Computed values

r²SCAN gives Mg-Si codoped zincblende Al0.67Sc0.33N with 8.33% and 8.33% of the cations replaced, respectively (fully relaxed, single Al24Sc16Si4Mg4N48 SQS) (remark: not checked against measurements) an energy relative to the wurtzite phase of 87.0 meV per formula unit.
r²SCAN predicts that an interstitial metal impurity, W, in hydrogenated amorphous Si with 10 at.% H (defect charge 0, energetically preferred site of each cell, arithmetic mean over cells) (remark: not checked against measurements; a learned potential made the glass) has a solution energy (against bulk W) of 0.23 eV and a solution energy (against a free W atom) of -7.70 eV.
LAK on r2SCAN geometries predicts that a Zn atom (bonded to 5 O; 3.80 Å from the defect) at interstitial H (charge -1; as a hydroxyl; nearest metals Zn at 2.4 Å, Zn at 2.4 Å, Zn at 2.4 Å, Zn at 2.7 Å and Ga at 2.9 Å) in amorphous gallium zinc oxide with an atomic Ga:Zn ratio of 1:2 (remark: such values missed their lab check; a learned potential made the glass; it may ionize in a larger cell; metals trap two of the electrons, and in HSE06 such forms are almost never as stable as charge +1; includes a lasting rearrangement of the glass) has a quadrupole coupling C_Q of ⁶⁷Zn of 14.0 MHz.
PBEsol on HSE06 geometries gives Ga on Hf's site next to interstitial H in HfZrO4 [Pc] (polar orthorhombic phase, Hf and Zr in alternate (001) planes, charge +1, spin 1/2, about C1 symmetry, nucleus: Zr with 7 O at 2.04 to 2.28 Å, 2.14 Å from the atom with the most spin) (remark: a lower, rearranged state exists) a net spin on the atom (in its Voronoi cell) of -0.006 electrons.
r2SCAN on r2SCAN+rVV10 geometries gives a C atom (bonded to H, C and N; 1.2 Å above the adsorbate-free surface's top heavy atom) of intact adsorbed imidazole on surface-hydroxylated anatase TiO2(001) (4.7 OH_t/nm²) (surface coverage 0.78 nm⁻²) (remark: the real surface's full reconstruction is left out) a Bader charge of C (ground state) of 0.44 e, a Bader charge of C (with the core hole, counting its charge) of -0.78 e and an adsorbate's gain of Bader electrons with the core hole (which overstates the charge transfer) of 0.13.
HSE06 predicts that interstitial O neighboring a Si atom occupying a La lattice site in hexagonal lanthana (charge +2, spin 1/2, about Cs symmetry, nucleus: O with 4 La at 2.34 to 2.41 Å and 1 O at 2.58 Å, 2.58 Å from the atom with the most spin) has a net p spin on the atom (in its PAW sphere) of 0.028 electrons.
LAK on r2SCAN geometries predicts that a Zn atom (bonded to 3 O; to 4 O without the defect; 1.80 Å from the defect) at an O vacancy (charge 0; the missing O was bonded to 1 In, 2 Ga and 1 Zn; nearest metals Ga at 1.5 Å, Zn at 1.8 Å, In at 2.3 Å, Ga at 2.8 Å and Zn at 3.1 Å) in amorphous In-Ga-Zn-O (In:Ga:Zn = 1:4:1) (remark: such values missed their lab check; a learned potential made the glass) has a quadrupole coupling C_Q of ⁶⁷Zn of -11.2 MHz.
rev-vdW-DF2//r2SCAN+rVV10 gives the ligand transfer F* + In(CH3)3 → CH3* + InF(CH3)2, which hands CH3 to a top Hf atom (originally bonded to 5 F and 3 O) on fluorinated monoclinic HfO2(-111), with 18.3 F per nm² (1.31 nm² cell) (remark: r2SCAN+rVV10 missed its lab check on barriers; a barrierless path may exist; a lower path may exist; the starting site has a lower form; the surface is metastable, as it has a lower form) an activation barrier (from the adsorbed state) of 0.51 eV, a transition-state energy (relative to the separated reactants) of 0.06 eV and a reverse barrier (from the adsorbed products) of 0.98 eV.
RPBE//rev-vdW-DF2 gives the reaction AlH3(N(CH3)3)* → AlH2(N(CH3)3)* + H* on Al-terminated θ-CuAl2(001) precovered with 6.2 I per nm² (slab cell with a surface area of 1.46 nm²) (remark: any barrier to entering the layer is left out) an energy of the transition state relative to the gas-phase reactant of 0.89 eV.
r2SCAN on HSE06 geometries gives Li on Ga's site next to Sc on Ga's site in wurtzite GaN [P63mc] (charge -1, spin 1/2, about C1 symmetry, nucleus: N with 3 Ga at 1.94 to 1.95 Å and 1 Li at 2.36 Å, with the most spin) (remark: in a test radical the isotropic part was over 25% off the all-electron value) an isotropic ¹⁴N hyperfine coupling a of 48.9 MHz and an axial ¹⁴N hyperfine coupling b (A∥ = a + 2b) of 33.2 MHz.
PBEsol on HSE06 geometries gives a Sr atom occupying an Al lattice site in wurtzite aluminum nitride [#186] (charge +1, spin 1, about Cs symmetry, nucleus: Al with 4 N at 1.85 to 1.90 Å, 1.9 Å from the atom with the most spin, mean of 4 alike) a quadrupole coupling eQVzz/h of ²⁷Al of 5.15 MHz and a net spin on the atom (in its Voronoi cell) of -0.002 electrons.
r2SCAN-D4//ωB97X-D3(BJ) predicts that the initial complex formed between NbCl5 and PH3 in the gas phase before protolytic cleavage to Nb(PH2)Cl4 and HCl (calculated as a singlet) (remark: not checked against measurements) has an enthalpy at 298 K relative to the separated reactants of -52.7 kJ/mol.
r²SCAN gives a Ga atom (bonded to 4 O; 3.94 Å from the defect) at interstitial H (charge -1; as a hydroxyl; nearest metals Ga at 2.4 Å, Zn at 2.5 Å, Zn at 2.7 Å, Ga at 3.2 Å and Ga at 3.2 Å) in amorphous Ga-Zn oxide (Ga:Zn = 2:1) (remark: such values missed their lab check; a learned potential made the glass; metals trap two of the electrons) a quadrupole coupling C_Q of ⁷¹Ga of 18.1 MHz and a field-gradient asymmetry η of 0.28.
HSE06 predicts that a Si atom occupying a Ge lattice site neighboring a Ga atom occupying a Ge lattice site in argutite (germania) (lowest-energy configuration for each charge state) (remark: the supercell may bias an open shell's anisotropy; not checked against measurements) has a transition level above the valence band top at a hydrostatic volume change of -1.5% (+1/0) of 0.000 eV, a transition level above the valence band top at a hydrostatic volume change of +1.5% (+1/0) of 0.070 eV, a transition level above the valence band top at +2% biaxial strain in the (001) plane (+1/0) of 0.102 eV, a transition level above the valence band top at -1% strain under uniaxial stress along [100] (+1/0) of 0.034 eV and a transition level above the valence band top at +1% strain under uniaxial stress along [100] (+1/0) of 0.049 eV.
HISS predicts that an O vacancy near an interface of the ZrO2/SiO2/Si(001) stack (1.0 Å into the amorphous ZrO2 from interface 3, the second interface of SiO2 with ZrO2, at a site bonded to 1 Si + 2 Zr, Fermi level at the VBM of Si, against O2 molecules) (remark: one site in one model; not checked against measurements) has a formation energy (charge 0) of 6.37 eV.
harmonic transition-state theory on RPBE//rev-vdW-DF2 predicts that the reaction Hf(cyclo[CCHCHCHCH])CpCl* → HfCpCl* + cyclo[CCHCHCHCH]* on Hf/N-terminated HfN(100) has a log10 of the forward rate constant in s⁻¹ (200 °C) of -1.8, a log10 of the forward rate constant in s⁻¹ (300 °C) of 0.7, a log10 of the forward rate constant in s⁻¹ (400 °C) of 2.4 and a log10 of the backward rate constant in s⁻¹ (300 °C, per site at unit coverages) of 6.3.
r²SCAN predicts that a NH-decorated O vacancy near the interface of amorphous Al2O3 on a β-Ga2O3(-201) substrate (1.1 Å from interface 1 on the β-Ga2O3 side) (remark: one site in one model; shallow levels aren't counted; the passivant doesn't stay bonded at the defect; includes a wider rearrangement of the stack) has a stable charge with the Fermi level at the VBM of β-Ga2O3 of 2 e and a stable charge with the Fermi level at the CBM of β-Ga2O3 of 0.00 e.
LAK on r2SCAN geometries gives a Zn atom (bonded to 4 O; 3.92 Å from the defect) at interstitial H (charge -1; as a hydroxyl; nearest metals Ga at 2.2 Å, Ga at 2.5 Å, Zn at 2.6 Å, Zn at 2.6 Å and Zn at 2.9 Å) in amorphous gallium zinc oxide with an atomic Ga:Zn ratio of 1:5 (remark: such values missed their lab check; a learned potential made the glass; it may ionize in a larger cell; metals trap two of the electrons, and in HSE06 such forms are almost never as stable as charge +1) a quadrupole coupling C_Q of ⁶⁷Zn of 23.1 MHz.
rev-vdW-DF2 predicts that the sublimation Ti2(C11H17)2F6(s) → Ti2(C11H17)2F6(g) (C11H17 has SMILES CCc1c(C)c(C)[c-](C)c1C) (molecular crystal, space group P21/c, 8 formula units per primitive cell) (remark: this method missed its lab check on differences between like compounds; this functional's sublimation energies depend on the pseudopotentials) has a static sublimation energy (no vibrations) of 156.8 kJ/mol, a sublimation enthalpy at 298 K (estimated as the static energy minus 2RT) of 151.8 kJ/mol, an energy to separate the crystal into unrelaxed molecules of 164.2 kJ/mol and an energy change of a free molecule on relaxing from its shape in the crystal of -7.4 kJ/mol.
HSE06 on r2SCAN geometries gives an O atom (bonded to 2 Ga and 1 Zn; 3.07 Å from the defect) (the higher in coupling of 2 such) at an O vacancy holding one H (charge +1; as H on metal; the missing O was bonded to 2 Ga and 1 Zn; nearest metals Ga at 1.7 Å, Zn at 2.1 Å, Ga at 2.4 Å, Zn at 3.5 Å and Zn at 3.6 Å) in amorphous In-Ga-Zn oxide (In:Ga:Zn = 1:1:2) (remark: such values missed their lab check; a learned potential made the glass) a quadrupole coupling C_Q of ¹⁷O of 5.31 MHz.
r2SCAN+rVV10 gives the etch reaction HfF4(s) + Hdmae(g) → HfF3(dmae)(g) + HF(g) (dmae = 2-dimethylaminoethoxide) of bulk HfF4 crystal [C2/c] an overall reaction energy per atom removed of 2.37 eV.
rev-vdW-DF2 gives dissociation of adsorbed SiH3CH3 into adsorbed SiH2CH3 and adsorbed H on Ni-terminated δ-Ni2Si(100), axes ordered b < a < c, at a CH3 precoverage of 7.6 nm⁻² (slab cell with a surface area of 1.05 nm²) (remark: this method missed its lab check on clean surfaces' barriers; the surface itself rearranges; the layer rearranges into a higher form than its reference, and a lower one may exist; the search may have missed a lower arrangement of the layer; getting through the layer probably has a higher barrier) a reverse activation barrier from the separately adsorbed products of 0.31 eV.
rev-vdW-DF2 predicts that SiH3* on (CH3)3CN-precovered Si-terminated t-MoSi2(112) (2.4 (CH3)3CN per nm²) (slab cell with a surface area of 1.65 nm²) has a shortest bond from adsorbate Si to surface Si of 2.40 Å and a longest Si-H bond length within the adsorbate of 1.50 Å.
LAK on r2SCAN geometries predicts that an O atom (bonded to 3 In; 2.79 Å from the defect) at an O vacancy holding one H (charge -1; as H on metal; the missing O was bonded to 2 In and 1 Ga; nearest metals Ga at 1.9 Å, In at 2.2 Å, In at 2.3 Å, In at 3.0 Å and In at 3.6 Å) in amorphous indium gallium oxide with an atomic In:Ga ratio of 2:1 (remark: such values missed their lab check; a learned potential made the glass; it may ionize in a larger cell; metals trap two of the electrons, and in HSE06 such forms are almost never as stable as charge +1; includes a lasting rearrangement of the glass) has a quadrupole coupling C_Q of ¹⁷O of 5.06 MHz.
HSE06 predicts that F in an interstitial position neighboring a Ga atom occupying a Zr lattice site in baddeleyite (zirconium dioxide) (charge -1, spin 1/2, about C1 symmetry, nucleus: Zr with 7 O at 2.09 to 2.29 Å and 1 F at 2.15 Å, 2.22 Å from the atom with the most spin) (remark: this charge is never the stable one; the isotropic part is numerically unsure by about 3 MHz; the isotropic part lacks core polarization) has an isotropic ⁹¹Zr hyperfine coupling a of 12.7 MHz.
rev-vdW-DF2 gives the reaction Zr(CH3O)(MeCp)2(CH3)* → Zr(MeCp)2(CH3)* + CH3O* on Al-terminated D023-ZrAl3(110) (remark: this method puts whole depositions too far uphill) a reaction energy (each species adsorbed separately) of -0.62 eV.
harmonic transition-state theory on r2SCAN+rVV10//rev-vdW-DF2 gives the reaction MoO2I2* → MoOI2* + O* on Mo(110) precovered with 10.7 O per nm² (1.12 nm² cell) (remark: the same calculation in rev-vdW-DF2 missed its lab check on clean surfaces' barriers; the layer has a lower arrangement that the search missed; the barrier may be far too high, as the path may not begin at the reactant's lowest pose; the layer rearranges into a higher form than its reference, and a lower one may exist) a log10 of the reaction probability per collision from the gas (300 °C, if the layer doesn't block it) of 0.0.
rev-vdW-DF2 gives the reaction IrCp(CO)2* → IrCp(CO)* + CO* on Ir(111) precovered with 1.9 (Cp) per nm² (slab cell with a surface area of 1.61 nm²) (remark: the layer has a lower arrangement that the search missed) a Ir-C distance in the transition state (breaking bond) of 2.50 Å, a magnitude of the transition state's imaginary frequency (rigid slab) of 89 cm-1, a net Bader charge on the adsorbate in the transition state of -0.22 e and a zero-point correction to the forward barrier of 0.02 eV.
rev-vdW-DF2 gives the reaction Co(acac)2* → Co(CH3C(O)CHC(CH2)O)(acac)* + H* on Co/Si-terminated CoSi(100) precovered with 10.2 H per nm² (1.56 nm² cell, acac: acetylacetonate) (remark: this method missed its lab check on clean surfaces' barriers) an activation barrier from the adsorbed reactant of 1.33 eV, an energy of the transition state relative to the gas-phase reactant of -0.34 eV and an energy of the transition state less that on the clean surface, both relative to the gas of 1.95 eV.
HSE06 predicts that H_i at the Si3N4/Al0.25Ga0.75N interface for both polarities of Al0.25Ga0.75N (2.0 Å into the amorphous Si3N4 from interface 2, the N face, (000-1), of Al0.25Ga0.75N against Si3N4, bonded to 1 N at charge +1, bonded to 1 N at charge -1) (remark: one site in one model; includes a wider rearrangement of the stack; the defect moves or rebonds away from this site; the H stays a proton, with its electrons on the stack's own atoms; not converged with the cell's size; this method missed its lab check; includes rebonding) has a mass-weighted displacement ΔQ between the charge states (+1/-1) of 10.9 amu^½ Å.
r²SCAN gives Ge on Si's site next to N on Si's site in diamond cubic Si [Fd-3m] (net spin 1 μB at charge 0 and 0 μB at charge -1) (remark: such energies were too low in their lab check) a vertical photoionization energy (electron release from charge -1) of 0.41 eV and a vertical emission energy if radiative (hole capture at charge -1) of 0.37 eV.
rev-vdW-DF2//r2SCAN+rVV10 gives the reaction HCl(g) → Cl* + H* (dissociative adsorption; Cl goes to the In adatom and H to the In rest atom) at an adatom and the nearest rest atom (bare In and bare In) on clean InN(0001)-2×2 with In adatoms (1.30 nm² cell) (remark: not checked against measurements; its electronic state is in doubt; the path was followed in a higher electronic state) a reaction energy (from the separated reactants to the product) of -1.52 eV.